| Compound | Symmetry | Case | Functional | Remark | Result |
|---|---|---|---|---|---|
| added Ni atom in a-Ni55W45 | - | inserted into the largest voids, then relaxed, average over sites | PBEsol on r2SCAN geometries | not checked against measurements; a learned potential made the glass | insertion energy relative to bulk Ni 0.11 eV |
| gas-phase oxidative-addition pathway from Rh(CH2CHCH2)(CO)2 + N2H4 to Rh(CH2CHCH2)(NH2)2(CO)2 | - | - | ωB97X-D3(BJ) | a species has a lower, rearranged form | Hirshfeld atomic charge q(Rh) in the product 0.43 e |
| adsorbate-free β-phase Ga2O3(010) | - | ordered monolayer of the thiol C6H6S (R-SH → RS* + H*, R = phenyl, H* on a surface anion), surface density 4.37 molecules per nm², 3 in each cell | optB88-vdW on rev-vdW-DF2 geometries | this kind of calculation missed its lab check; such changes were mostly too negative | ΔΦ (vacuum level shift, no band bending) -1.26 eV |
| dimerized Ge(100)-(2×1), θ(H) = 1 ML, one H on every dimer atom | - | reaction Ge-H* + SiCl4 → Ge-Cl* + SiHCl3 (ligand's swap with surface hydrogen), periodic surface cell, 1.28 nm² | RPBE//r2SCAN+rVV10 | not checked against measurements | activation barrier relative to the adsorbed state 1.71 eV; ETS − E(separated reactants) 2.10 eV; Eb,rev referenced to the adsorbed products 1.83 eV; overall energy barrier including desorption (largest rise from any state to a later one) 2.10 eV |
| amorphous In-Zn oxide (In:Zn = 2:1) | - | O atom (bonded to 3 In and 1 Zn at 1.94 to 2.35 Å) (the higher in coupling of 2 such), defect-free, quenched sample 3 | DFT-r2SCAN | such values missed their lab check; a learned potential made the glass | C_Q (e²qQ/h) of ¹⁷O 1.98 MHz; quadrupolar asymmetry parameter ηQ 0.42 |
| added W atom in a-Ta2N | - | inserted into the largest voids, then relaxed, average over sites | RPBE on r2SCAN geometries | not checked against measurements; a learned potential made the glass; the glass settled further at some sites; an estimate, as the glass settled further at some sites | insertion energy relative to bulk W 0.72 eV |
| Si diffusion along the Σ11 (332)[1-10] symmetric tilt grain boundary in bcc W | - | - | DFT-r2SCAN | this method missed its lab check | vacancy-mediated migration barrier of substitutional Si on W sites along [1-10], as an Si–vacancy pair 2.49 eV; vacancy-mediated migration barrier of substitutional Si on W sites along [11-3], as an Si–vacancy pair 1.99 eV; barrier to silicon migration by an interstitial or interstitialcy mechanism along [1-10] 3.74 eV; barrier to silicon migration by an interstitial or interstitialcy mechanism along [11-3] 2.27 eV |
| alpha-alumina | - | (Ca_{Al}–Cl_{O}) defect complex, lowest-energy structure taken separately for each charge | DD-r2SCAN | not checked against measurements | (2+/+) defect level above the top of the valence band 1.25 eV; dε(+2/+1)/dP, referenced to the VBM -10 meV/GPa; shift per unit pressure of the (+2/+1) trap depth measured from the conduction band edge, EC − ET 60 meV/GPa |
| AuAl2 (purple plague) | Fm-3m | In_{Al} defect | RPBE on r2SCAN geometries | not checked against measurements | In impurity formation energy, referenced to bulk In and bulk Al 0.70 eV |
| β-Si3N4(0001) (NH2: 6.0 nm⁻², NH: 6.0 nm⁻²) | - | band of the wag of NH2 bonded to Hf and Si (mixed with the twist of NH2 bonded to Hf and Si; the higher in wavenumber of 2 such; one mode per cell) at the reacting site after the step N-HfCl2(NH2)* + NH3 → N-HfCl(NH2)2* + HCl (earlier: HfCl4 binds at N-H and loses Cl as HCl, then NH3 replaces the grafted group's Cl with NH2, releasing HCl), supercell cross-section 1.5 nm² | r2SCAN+rVV10 | the product may have lower forms | relative contribution of the named vibration to the band 57 % |
| gas-phase oxidative-addition TS for MoBr4 + CH3CH2I → Mo(C2H5)Br4I | - | singlet PES | ωB97X-V | spin-contaminated | imaginary frequency magnitude 300 cm-1; additional inter-reactant Mo–H bond distance 2.04 Å; Mayer bond order of the additional Mo–H bond between the two reactants 0.21; overall charge on the first reactant's atoms by Hirshfeld (stockholder) partitioning -0.07 e |
| Si0.5Ge0.5(100)-(2×1) with one H per dimer atom, at an adsorbed HCl amount of 3.3 nm⁻² | - | 1.23 nm^2 surface supercell | r2SCAN+rVV10 | a rebuilt layer, which a real surface needn't reach; from a provisional projection; one random arrangement of the alloy | bond-averaged ICOHP before surface treatment for the surviving backbonds to Ge and Si of a surface Si atom to which the treatment attaches 1 H -5.39 eV; mean ICOHP of the unbroken Si–Ge and Si–Si backbonds after surface modification (surface Si bound to 1 of the added H atoms) -5.54 eV |
| reaction CH3* → CH2* + H* on Ni/Si-terminated NiSi(111) with 5.2 CH3 per nm² preadsorbed | - | cell cross-section 1.16 nm^2 | harmonic transition-state theory on RPBE//rev-vdW-DF2 | - | log10(k1/s⁻¹), forward step, T = 200 °C 4.7; log10(k1/s⁻¹), forward step, T = 300 °C 6.1; log10(k1/s⁻¹), forward step, T = 400 °C 7.1 |
| RhF6 adsorbed on Rh(111) precovered with 9.9 Si per nm² | - | 1.01 nm² cell | RPBE//rev-vdW-DF2 | the same calculation in rev-vdW-DF2 missed its lab check on clean surfaces; an adsorbed state may be short-lived; it may split as it lands | E_ads (negative if bound) -6.51 eV; weakening of adsorption relative to the clean surface (positive if weaker) -3.45 eV |
| bare Cu(111) surface | - | C atom (bonded to 3 H and N; one of 2 alike) of intact adsorbed AlH3(NEtMe2), adsorbed at an areal density of 1.14/nm² | RPBE ΔSCF on r2SCAN+rVV10 geometries | not checked against measurements; at best metastable, as a reacted form is lower; the hole is probably overscreened in this small cell; a charge-transfer final state, so the main line may lie higher | core-level C 1s binding-energy shift (relative to C bonded to 3 H and N in gaseous AlH3(NEtMe2), after adding the adsorbate-free surface's work function) -0.26 eV |
| 3R-MoS2 | R3m | interstitial K | DD-RSH-CAM | - | distance between K and its nearest neighbor S in the 0 charge state 2.58 Å |